Simulation summary

| Compound | Space group | System | Functional | Result |
|---|---|---|---|---|
| Sr₂PdCuAs₄ | - | (110) film, ~8 Å thick, indexed on the ordered crystal's axes, outermost Pd replaced by Co | GGA-PBEsol | mean nearest-neighbour (NN) spacing 2.546 Å; distance between the outermost atomic planes 6.495 Å; first-neighbor distance from a substitutional site to the film's host atoms 2.197 Å |
| CaIr₂B₂ | - | (010) film, approximately 9 Å thick, with Sr on the outermost Ca sites | GGA-PBEsol | mean nearest-neighbour (NN) spacing 2.197 Å; distance between the outermost atomic planes 7.758 Å; first-neighbor distance from a substitutional site to the film's host atoms 3.046 Å |
| PtPd₈As₂ | C2/m | (110) slab, film thickness 7.7 Å | r²SCAN | mean nearest-neighbour (NN) spacing 2.474 Å; separation of the film's two opposite outermost atomic planes 7.266 Å; minimum nearest-neighbour distance 2.423 Å |
| TiNi₄Cu₃ | I4/mmm | (100) slab, film thickness 9.1 Å | r²SCAN | mean nearest-neighbour (NN) spacing 2.439 Å; separation of the film's two opposite outermost atomic planes 7.436 Å; minimum nearest-neighbour distance 2.367 Å |
| TiW₂NbO₈ | Cmm2 | (100) slab, film thickness 10.1 Å | r²SCAN | mean nearest-neighbour (NN) spacing 1.920 Å; separation of the film's two opposite outermost atomic planes 9.311 Å; minimum nearest-neighbour distance 1.803 Å |
| Pd₂Cu₂Sn | C2/m | (001) slab, film thickness 13.6 Å | r²SCAN | mean nearest-neighbour (NN) spacing 2.591 Å; separation of the film's two opposite outermost atomic planes 12.12 Å; minimum nearest-neighbour distance 2.539 Å |
| Ta₃Al₂C | P4₁32 | (001) slab, film thickness 3.5 Å | r²SCAN | mean nearest-neighbour (NN) spacing 2.284 Å; separation of the film's two opposite outermost atomic planes 2.580 Å; minimum nearest-neighbour distance 2.058 Å |
| Nb₄V₂Mo₃ | P3̄m1 | (112̄0) slab, film thickness 6.7 Å | r²SCAN | mean nearest-neighbour (NN) spacing 2.648 Å; separation of the film's two opposite outermost atomic planes 4.563 Å; minimum nearest-neighbour distance 2.558 Å |
| Ca₂AlF₈ | C2/m | (100) slab, film thickness 8.8 Å | r²SCAN | mean nearest-neighbour (NN) spacing 1.951 Å; separation of the film's two opposite outermost atomic planes 6.745 Å; minimum nearest-neighbour distance 1.773 Å |
| ordered Cd₀.₅Hg₀.₅S | Pmc2₁ | (010) slab, film thickness 7.2 Å | HSE | mean nearest-neighbour (NN) spacing 2.467 Å; separation of the film's two opposite outermost atomic planes 5.255 Å; minimum nearest-neighbour distance 2.413 Å |
| TiPdNiAl | F4̄3m | (110) slab, film thickness 6.4 Å | r²SCAN | mean nearest-neighbour (NN) spacing 2.524 Å; separation of the film's two opposite outermost atomic planes 4.312 Å; minimum nearest-neighbour distance 2.430 Å |
| Ti₅Se₄ | I4/m | (110) slab, film thickness 6.8 Å | r²SCAN | mean nearest-neighbour (NN) spacing 2.566 Å; separation of the film's two opposite outermost atomic planes 4.516 Å; minimum nearest-neighbour distance 2.539 Å |
| Ir₆NiGa₅ | - | (001) film, around 13 Å thick, {110} surface in the parent cubic setting, substitutional In on the outermost Ga sites | GGA-PBEsol | mean nearest-neighbour (NN) spacing 2.537 Å; distance between the outermost atomic planes 11.83 Å; first-neighbor distance from a substitutional site to the film's host atoms 2.729 Å |
| Tl₂ZrSe₃ | P2₁/m | (010) slab, film thickness 4.0 Å | HSE | mean nearest-neighbour (NN) spacing 2.703 Å; separation of the film's two opposite outermost atomic planes 2.963 Å; minimum nearest-neighbour distance 2.490 Å |
| Ru2RhAl3 | P4/mmm | (110) surface, 8.4 Å film | r²SCAN | mean nearest-neighbour (NN) spacing 2.550 Å; separation of the film's two opposite outermost atomic planes 6.333 Å; minimum nearest-neighbour distance 2.520 Å |
| NaO₂Cl | C2/c | (100) slab, film thickness 5.8 Å | HSE | mean nearest-neighbour (NN) spacing 1.745 Å; separation of the film's two opposite outermost atomic planes 4.268 Å; minimum nearest-neighbour distance 1.547 Å |
| YScIrNi | F4̄3m | (110) slab, film thickness 11.6 Å | r²SCAN | mean nearest-neighbour (NN) spacing 2.740 Å; separation of the film's two opposite outermost atomic planes 9.734 Å; minimum nearest-neighbour distance 2.636 Å |
| Nb₂MoGa₂ | P4/mbm | (101) slab, film thickness 9.3 Å | r²SCAN | mean nearest-neighbour (NN) spacing 2.564 Å; separation of the film's two opposite outermost atomic planes 8.794 Å; minimum nearest-neighbour distance 2.441 Å |
| Zn₂HfO₄ | Pbam | (010) slab, film thickness 14.4 Å | r²SCAN | mean nearest-neighbour (NN) spacing 1.946 Å; separation of the film's two opposite outermost atomic planes 12.35 Å; minimum nearest-neighbour distance 1.872 Å |
| BaBi₂F₁₂ | P1̄ | sheet, 1L nanosheet | r²SCAN+D3(BJ) | mean nearest-neighbour (NN) spacing 2.054 Å; distance between the outermost atomic planes 8.234 Å; a 4.977 Å; cell parameter along the b axis 4.978 Å |
| Ti₂GaGe₃ | - | (010) film, ~11 Å thick, indexed on the ordered crystal's axes, outermost Ti replaced by Zr | GGA-PBEsol | mean nearest-neighbour (NN) spacing 2.623 Å; distance between the outermost atomic planes 9.596 Å; first-neighbor distance from a substitutional site to the film's host atoms 2.669 Å |
| Ti₅GaSb₂ | I4/mcm | (101) slab, film thickness 9.2 Å | r²SCAN | mean nearest-neighbour (NN) spacing 2.697 Å; separation of the film's two opposite outermost atomic planes 7.940 Å; minimum nearest-neighbour distance 2.598 Å |
| CsOsNO₃ | Pnma | (010) slab, film thickness 10.9 Å | HSE | mean nearest-neighbour (NN) spacing 1.939 Å; separation of the film's two opposite outermost atomic planes 10.21 Å; minimum nearest-neighbour distance 1.665 Å |
| PdAu₂In | I4̄m2 | (100) slab, film thickness 6.2 Å | r²SCAN | mean nearest-neighbour (NN) spacing 2.840 Å; separation of the film's two opposite outermost atomic planes 4.357 Å; minimum nearest-neighbour distance 2.788 Å |
| BiSbTe₃ | R3m | sheet, 2-layer-thick film | r²SCAN+D3(BJ) | mean nearest-neighbour (NN) spacing 3.056 Å; distance between the outermost atomic planes 17.87 Å; average interlayer distance d 10.42 Å |
| NiCl₂ (nickel(II) chloride) | P6₃mc | sheet, 1L nanosheet | r²SCAN+rVV10 | mean nearest-neighbour (NN) spacing 2.390 Å; distance between the outermost atomic planes 2.644 Å; a 3.448 Å |
| La₃GeN | - | (100) film, ~10 Å thick, indexed on the ordered crystal's axes, outermost La replaced by Gd | GGA-PBEsol | mean nearest-neighbour (NN) spacing 2.525 Å; distance between the outermost atomic planes 9.191 Å; first-neighbor distance from a substitutional site to the film's host atoms 2.131 Å |
| SrAuP | P-6m2 | (11-20) surface, 8.5 Å film | r²SCAN | mean nearest-neighbour (NN) spacing 2.624 Å; separation of the film's two opposite outermost atomic planes 6.503 Å; minimum nearest-neighbour distance 2.371 Å |
| Hf₅In | P6̄2m | (101̄0) slab, film thickness 18.8 Å | r²SCAN | mean nearest-neighbour (NN) spacing 3.056 Å; separation of the film's two opposite outermost atomic planes 17.12 Å; minimum nearest-neighbour distance 2.964 Å |
| Ta₂Ge | Pnma | (100) slab, film thickness 10.2 Å | r²SCAN | mean nearest-neighbour (NN) spacing 2.605 Å; separation of the film's two opposite outermost atomic planes 8.884 Å; minimum nearest-neighbour distance 2.525 Å |
| WTi2O6 | P-31m | (10-10) surface, 12.9 Å film | r²SCAN | mean nearest-neighbour (NN) spacing 1.933 Å; separation of the film's two opposite outermost atomic planes 11.36 Å; minimum nearest-neighbour distance 1.874 Å |
| HfTi₂Si₂ | P4/mbm | (101) slab, film thickness 10.5 Å | r²SCAN | mean nearest-neighbour (NN) spacing 2.543 Å; separation of the film's two opposite outermost atomic planes 9.751 Å; minimum nearest-neighbour distance 2.400 Å |